| compound | symmetry | case | method | remark | result |
|---|---|---|---|---|---|
| BN | F-43m | C on B's site next to Mg on B's site, charge -2, C1 symmetry | HSE06 at r²SCAN's lattice | - | average C–N bond length over 2 bonds to the defect C 1.427 Å |
| alpha-cristobalite SiO2 (101) surface carrying 4.9 × 10¹⁴ single silanols/cm² | - | band of the O-H stretch of weakly hydrogen-bonded OH bonded to Si (the lower in wavenumber of 2 such; 3 modes per cell) at the reacting site before the step O-H* + Hf(OiPr)4 → O-Hf(OiPr)3* + iPrOH, in-plane cell area of 1.6 nm² | rev-vdW-DF2 | such values missed their lab check in r2SCAN+rVV10 | intensity-weighted mean harmonic frequency 3538 cm^-1 |